Calculated properties

Within PET-OMat-S (machine-learned potential), WNi₄ (R3̄m) (remark: without LO-TO splitting) is found to have a top optical phonon of 280 cm⁻¹.

monoclinic WO₃ (P2₁/c) (at p = 5 GPa) was studied in PET-OMAD-S (machine-learned potential) (remark: without LO-TO splitting), where its top optical phonon equals 1049 cm⁻¹.

HfZn3Ga3 (R-3m) was studied in PET-MAD-S 1.6 (machine-learned potential) (remark: without LO-TO splitting), where its top optical phonon equals 231 cm⁻¹.

Within r2SCAN+D3(BJ), MgH₄O₂I₂ (C2/m) (remark: without LO-TO splitting) is found to have a top optical phonon of 3574 cm⁻¹.